First-principles data

At the SevenNet-0+D3(BJ) (machine-learned potential) level, Sn substituting for Al (5-fold site) in Al2SiO5 [Pnnm] (1 in 8) shows an energy of substitution of 5.85 eV. According to r2SCAN, tellurium-site bismuth (next to 1 Ti and 2 V) in a sheet of TiVTe4 (1 in every 24 substituted) (remark: doubtful: it includes the strain energy of another functional's geometry) has an energy of substitution of 1.20 eV. At the r2SCAN level, Sn substituting for Mn in β-MnO2 [P42/mnm] (1 in 8) shows an energy of substitution of 1.20 eV. At the PBE+D3(BJ) level, selenium-site antimony (site 3 of 3) in Pt3SSe3Te2 [P3m1, #156] (1 in every 12 substituted) shows an energy of substitution of 0.05 eV.